- CaYPdGa (F-43m): r2SCAN bare Drude plasma energy 5.63 eV, lowest plasmon excitation energy 11.68 eV, solar absorptance at zero transmittance 41 %, T_vis of a 10 nm film 50 %, mean imaginary part of the interband dielectric function from 800 to 2500 nm 8.6